First-principles data

tetragonal LaPdGe2Sn [No. 107]; HSE; formation energy per atom: -0.7 eV/atom
tetragonal Ti3IrRh2 [No. 123]; GGA-PBEsol (remark: without LO-TO splitting); ω_max(Γ): 283 1/cm
tetragonal KHCl2 [No. 140]; GGA-PBEsol; cell volume per atom: 23 Å^3/atom
tetragonal Ti2Ir2BiSb [No. 115]; DFT-LDA; Debye characteristic temperature from elastic data: 279.7 K
tetragonal PbNb2GaSb2 [No. 115]; mBEEF; DOS within ~0.2 eV of EF: 0.396 states/eV per atom
trigonal Sn2GeSi9 [No. 156]; LAK; cell volume per atom: 23 Å^3/atom
tetragonal MgCuAl [No. 107]; PET-MAD-S 1.6 (machine-learned potential); B0: 74 GPa
tetragonal YV2Ge2 [No. 139]; PBEsol+DMFT; maximum dynamically screened moment of a d shell in the paramagnetic state: 0.209 μ_B; max. instantaneous d moment: 1.889 μ_B; mass enhancement factor: 1.266
Ir6PbGe5 [R32]; SevenNet-0 (machine-learned potential); Hill-averaged shear modulus GH: 27.57 GPa; E_Hill: 77.94 GPa; highest Γ-point phonon frequency of the simulation cell: 193.6 1/cm; E_mix (ref. IrPb and IrGe, both P63/mmc): -77.62 meV/atom; Poisson's ratio (Hill): 0.414; polycrystalline longitudinal sound velocity: 3.625 km/s
Ag2O [P42/mnm]; r²SCAN; calculated bandgap energy: 0.0 eV [expt.: Ag2O (Pn-3m): band gap 1.2 eV (300 K)]
hexagonal LaNiSb [No. 194]; optB88-vdW; lowest zone-center optical phonon frequency (negative if imaginary): -42.96 1/cm
monoclinic InGaAl2Sb4 [No. 8]; GGA-PBEsol; formation energy per atom: -0.1 eV/atom
TiNbO4 [I-4m2], +2% uniaxial strain along [001]; GGA-PBEsol; lowest zone-center optical phonon frequency (negative if imaginary): 120.2 1/cm
trigonal NbWSiC3 [No. 156], biaxially strained by -0.8% in the (10-10) plane; GGA-PBEsol; DOS within ~0.2 eV of EF: 0.428 states/eV per atom; energy difference ΔE with respect to the unstrained lattice: 2.161 meV/atom; direction-averaged in-plane stress σip (positive for tension): -3.604 GPa
cubic CoN [No. 216], at 6 gigapascals; rSCAN; DOS within ~0.2 eV of EF: 0.700 states/eV per atom; mean Fermi speed: 5.092 10⁵ m/s
orthorhombic InGa3Sb3As [No. 25], [100] axis strained by +1.5%, remaining dimensions unchanged; HSE; calculated bandgap energy: 0.2 eV